Simulation summary

In₃AlN₄ [No. 6] by HSE => calculated direct band gap 1.317 eV
CoNi₂WO₆ [No. 146] by HSE03 => magnetization M 0.30 μB/atom
calcite LuBO₃ [No. 167], +1% (0001) biaxial strain by HSE06@PBE => calculated direct band gap 7.348 eV
hcp Li, +2.4% (11-20) biaxial strain by GGA-PBEsol (remark: without LO-TO splitting) => maximum zone-center phonon frequency (no LO-TO splitting) 299 cm^-1
AgAlSeS [No. 24], -3% (001) biaxial strain by HSE => calculated direct band gap 2.746 eV
Fe₃Co₃Si₂ [No. 160] by LDA => volume 10.3 A^3/atom
zinc-blende SnC by GGA-PBEsol => Hill shear modulus 87.51 GPa, aggregate Young's modulus Y (VRH) 215.5 GPa, elastic constant C11 209.2 GPa, elastic constant C12 96.06 GPa, elastic constant C44 117.2 GPa
La₂V₂O₇ [No. 227] by PET-OMat-S (machine-learned potential) (remark: without LO-TO splitting) => maximum zone-center phonon frequency (no LO-TO splitting) 671 cm^-1
hexagonal H₄NF by HSE06@PBE => calculated energy band gap 7.96 eV
Al₂B₃P₅ [No. 160] by GGA-PBEsol => volume 14.9 A^3/atom
Ba₂AlTaO₆ [No. 225] by LDA => average electron effective mass 0.81 m0
Co3NiSi8 [Cmmm], +0.5% biaxial strain in the (001) plane by PET-MAD-S 1.6 (machine-learned potential) => volume 12.6 A^3/atom
In₃Al₃P₄As₂ [No. 8] by GGA-PBE => mean Al-site bond distance (CN = 4) 2.460 Å
WVSeTe₃ [No. 156], keeping the WMoSeTe₃ lattice by rSCAN (remark: doubtful) => electronic DOS in a window of about ±0.2 eV centered on the Fermi energy 0.190 states/eV per atom, spin polarization ratio near the Fermi energy 47.47 %
PtPdSe4 [P21/c], -1% biaxial strain in the (010) plane by GGA-PBEsol => ΔE vs. the undeformed cell 1.573 meV/atom, average in-plane normal stress (+ tensile, − compressive) -1.123 GPa
NiPtAl₃ [No. 156], keeping the NiCuAl₃ lattice by GGA-PBEsol => ⟨d_NN⟩ 2.403 Å, mean Pt-site bond distance (CN = 11) 2.582 Å